Computed values

Ga5Sb3Te3 (Pmm2)
functional: PBEsol
bulk modulus: 36 GPa

LiAgGa2Te4 (I-42m)
functional: PBEsol
bulk modulus: 39 GPa

B4AlPSb4 (R3m)
functional: PET-MAD-S 1.6 (machine-learned potential)
bulk modulus: 91 GPa

silver nickel telluride AgNiTe2 (R-3m)
functional: PBEsol
bulk modulus: 83 GPa

Y6Pb3O2 (I4/mmm)
functional: LDA
bulk modulus: 83 GPa

Y4GePTe2 (P2/m)
functional: PET-OMat-S (machine-learned potential)
bulk modulus: 65 GPa

titanium ruthenium oxide TiRuO3 (R-3)
functional: MACE-MPA-0 (machine-learned potential)
remark: doubtful: it relaxed to a cell whose proportions differ from the given one's by over 8%
bulk modulus: 192 GPa

Sn (tin) (Cmcm)
functional: r2SCAN
bulk modulus: 38 GPa
observed: Sn (β, I41/amd): bulk modulus 55.081 GPa (isothermal)